DFT results

Ca₂Rh₃Cd in #166, lattice parameters set to Ca₂Rh₃Zn values by HSE06 hybrid DFT (remark: without LO-TO splitting) => top optical phonon 309 cm-1
ZrOSe in #129 by DFT (PBEsol) (remark: without LO-TO splitting) => top optical phonon 526 cm-1